Simulation summary

Formula	Case	Method	Remark	Result
0.25 ML O(hcp)/Ru(0001)-(2×2)	surface Ru atom (bonded to H and 9 Ru, and to As of the adsorbate; 1.1 Å below the adsorbate-free surface's top heavy atom) beside reacted AsH3 (split into As (on Ru) and 3 × H (on Ru)), coverage = 0.99/nm2	r2SCAN ΔSCF on r2SCAN+rVV10 geometries	its lab check passed, but had no case like this; other products may be lower	binding energy Eb of the ruthenium 3d5/2 level with respect to the Fermi energy after calibration to one experimental line 279.63 eV; binding energy offset of the ruthenium 3d5/2 photoemission peak from the substrate's own peak -0.37 eV; initial-state component of the Ru 3d5/2 binding energy shift with respect to the substrate line -0.37 eV; Ru 3d5/2 final-state shift vs. the substrate line 0.00 eV
bare (110) face of RuAl	surface Ru atom (bonded to 6 Al and 4 Ru, and to Zn of the adsorbate; 0.1 Å above the adsorbate-free surface's top heavy atom; one of 2 alike) beside intact adsorbed ZnMe2, coverage = 1.00/nm2	r2SCAN ΔSCF on r2SCAN+rVV10 geometries	its lab check passed, but had no case like this; its calibration, in a metal, may not carry over; at best metastable, as a reacted form is lower	binding energy Eb of the ruthenium 3d5/2 level with respect to the Fermi energy after calibration to one experimental line 278.79 eV